Computed values

1. wurtzite ZnO in P63mc, Cu on Zn's site next to Mg on Zn's site, charge 0, spin 1/2, about C1 symmetry, nucleus: Zn with 4 O at 1.96 to 1.99 Å, 3.17 Å from the atom with the most spin: HSE06 (remark: the isotropic part lacks core polarization) a_iso(⁶⁷Zn) -1.96 MHz, axial component (A∥ − A_iso)/2 of the ⁶⁷Zn hyperfine tensor -0.20 MHz